DFT results

Compound; Space group; Case; measured; Functional; Result
rutile VO₂; -; -; a = 4.551, c = 2.851 Å (rutile, 346 K), density = 4.65 g/cm³ (C4 (rutile type)); DFT (PBEsol); "cell length a 4.554 Å; c 2.816 Å; crystal density 4.717 g/cm3; average nearest-neighbor distance 1.913 Å; min. internuclear distance 1.913 Å"
Al1 As2 In2 Sb1; P3m1, trigonal; Mg_In defect (next to 3 As and 1 Sb), with 25% magnesium and -1.6% equibiaxial strain parallel to (0001) in the ordered crystal's frame; -; DFT (PBEsol); "cell length a 4.240 Å; c 10.81 Å; mean dopant–neighbour distance over the 4 closest atoms 2.659 Å; ΔV_atom/V_atom 1.077 %"
Al1 As1 O4; I-4, tetragonal; -; -; DFT (PBEsol); "cell length a 5.122 Å; c 7.566 Å"
Co2 Si2 Zr1; I4/mmm, tetragonal; -; -; DFT (PBEsol); "cell length a 3.709 Å; c 9.607 Å; crystal density 6.666 g/cm3; average nearest-neighbor distance 2.355 Å; min. internuclear distance 2.226 Å"